First-principles data

| formula | symmetry | method | remark | energy of mixing from NaCaTlSn and LiCaTlSn in the F-43m structure [meV/atom] |
|---|---|---|---|---|
| NaLiCa2Tl2Sn2 | P-4m2 | sX-LDA | doubtful: it includes the strain energy of another functional's geometry | -1.988 |